DFT-PBEsol gives Mo3MnAl2C2 (P3m1) a magnetic moment per atom of 0.2 μ_B/atom. DFT-PBEsol gives Rh3NiGa2 (P-3m1, No. 164) ([1-100] axis strained uniaxially by -3%) a magnetic moment per atom of 0.2 μ_B/atom. HISS gives Hf2ZrVN4 (Pmmm) (at 6 GPa) a magnetic moment per atom of 0.3 μ_B/atom. DFT-PBEsol predicts that BiCrO3 (R3c) (remark: not the ground state) has a magnetic moment per atom of 0.6 μ_B/atom. Experimentally, BiCrO3 (C2/c) has a saturation moment per atom of 0.01 μB (in a saturating field, approximate weak net moment of antiferromagnet, below 120 K). MS0 predicts that Fe2TlTe3 (Cmcm) (spins up-up-down-down) has a magnetic moment per atom of 0.0 μ_B/atom. LDA+U predicts that K2NiF4-type Sr2FeO4 (moments aligned ↑↑↓↓) has a magnetic moment per atom of 0.0 μ_B/atom. r²SCAN+rVV10 predicts that V2OH2F2 (C2/c, No. 15) (applied [010]–[001] shear of +3.6%) has a magnetic moment per atom of 0.6 μ_B/atom. DFT-r2SCAN gives Cs2LiFeCl6 (Fm-3m, No. 225) (remark: not the ground state) a magnetic moment per atom of 0.5 μ_B/atom.